Simulation summary

When a ThCr2Si2-type LaCo2P2(101) slab in I4/mmm, No. 139 (3.5 Å thick film) is calculated with PBEsol, the work function φ is 4.54 eV.
When a (110) film of BaSrIn (about 14 Å thick) is calculated with WC, the work function φ is 1.75 eV.
We ran HSE06 on a CuZn2Al(100) slab in Pmmn, No. 59 (4.3 Å thick film) (remark: doubtful) and found that its work function φ is 4.39 eV.
We ran HSE06 on the (100) surface of Au3Cu7 in C2/m (19.9 Å film) and found that its work function φ is 4.46 eV.
We ran PBEsol on an ordered Zr0.5Ti0.5Sb(100) slab in P2_1, No. 4 (11.0 Å thick film) and found that its work function φ is 3.91 eV.
When a Sc4RhAu2Ag(10-10) slab in R-3m, No. 166 (5.4 Å thick film) is calculated with HISS, the work function φ is 3.44 eV.
We ran PBEsol on the (100) surface of FrCuF3 in I4/mcm (6.6 Å film) (remark: doubtful) and found that its work function φ is 5.73 eV.
We ran rMS-RPBEl on the neutral point defect V_{Tl} in a sheet of RuTlOCl4 (28-atom simulation cell) and found that its work function φ is 6.70 eV.